Compound & Space group & System & Theory & Result \\
\hline
Si$_{2}$GeSn & #156 & - & DFT (r2SCAN) & min. optical phonon freq. at Γ (imag. as negative) 56.56 1/cm \\
GeSi$_{3}$ & #160 & (0001) biaxial strain, ε = -1.5% & GFN1-xTB (tight binding) & min. optical phonon freq. at Γ (imag. as negative) 78.27 1/cm \\
ThB$_{6}$ & #221 & - & MACE-MPA-0 (machine-learned potential) & min. optical phonon freq. at Γ (imag. as negative) 130.8 1/cm \\
BC$_{2}$N & #17 & (010) biaxial strain, ε = -1.6% & DFT (PBEsol) & min. optical phonon freq. at Γ (imag. as negative) 693.3 1/cm; direction-averaged optical dielectric constant 5.630 \\
TaS2 & - & sheet, -1.5% biaxial strain in its plane & DFT (PBE) & min. optical phonon freq. at Γ (imag. as negative) 224.6 1/cm \\
NaO3 & I4/mcm & - & SevenNet-l3i5 (machine-learned potential) & min. optical phonon freq. at Γ (imag. as negative) 74.62 1/cm \\
L10 CoNi & #123 & under 5 GPa & SevenNet-0 (machine-learned potential) & min. optical phonon freq. at Γ (imag. as negative) 191.5 1/cm \\
Li$_{2}$InSn & #225 & same cell size and shape as Li$_{2}$InPb & SevenNet-l3i5 (machine-learned potential) & min. optical phonon freq. at Γ (imag. as negative) 42.34 1/cm \\
Mg$_{3}$PtSe$_{2}$Te$_{2}$ & #47 & - & PET-OMat-S (machine-learned potential) & min. optical phonon freq. at Γ (imag. as negative) -79.98 1/cm \\
CdZnSeTe & #160 & - & MACE-MPA-0+D3(BJ) (machine-learned potential) & min. optical phonon freq. at Γ (imag. as negative) 29.04 1/cm \\
Pb2CdCl6 & I4/mmm & - & PET-OMAD-S (machine-learned potential) & min. optical phonon freq. at Γ (imag. as negative) -49.65 1/cm \\
In2BP2As & I-4m2 & - & MACE-MPA-0 (machine-learned potential) & min. optical phonon freq. at Γ (imag. as negative) 40.18 1/cm \\
In$_{2}$NP & #156 & shear strain of +1.5% between the [1-100] and [0001] directions & DFT (PBE) & min. optical phonon freq. at Γ (imag. as negative) 60.31 1/cm \\
Mg$_{3}$PAs & #25 & - & DFT (PBEsol) & min. optical phonon freq. at Γ (imag. as negative) 105.3 1/cm \\
InGa$_{5}$PAs$_{5}$ & #8 & - & MACE-MPA-0+D3(BJ) (machine-learned potential) & min. optical phonon freq. at Γ (imag. as negative) 54.86 1/cm \\
Pb$_{2}$SSe & #123 & uniaxially strained by +2% along [001] & DFT (PBEsol) & min. optical phonon freq. at Γ (imag. as negative) -46.81 1/cm \\